First-principles data

r²SCAN+U gives K2Mn2Si3O9 (Pc) a per-atom electron population of the occupied O(2p) states of 5.2 and a normalized first moment of the occupied O 2p projected density of states about the VBM of -4.04 eV.
r2SCAN gives Mg8Sn4Bi (Pm-3m) an average Bader volume of Mg of 8.8 Å³, an average Bader volume of Sn of 57.6 Å³ and an average Bader volume of Bi of 37.4 Å³.
r2SCAN predicts that intermetallic Ba8Sr2In (P-1) has an enthalpy of formation of -0.10 eV atom⁻¹.
r²SCAN+rVV10 predicts that intermetallic Li4RaBi2 (R-3m) has a nearest-neighbour Li–Bi distance of 2.84 Å and a nearest-neighbour Ra–Bi distance of 3.74 Å.